Task: estimate the r2SCAN result for a phosphorus-for-nitrogen substitution paired with a missing nitrogen atom (P_N–v_N) in gallium nitride (GaN) (charge state 0, Cs symmetry).
Answer: average distance between the defect P atom and 4 neighboring Ga atoms 2.230 Å and net spin magnetic moment 1 μB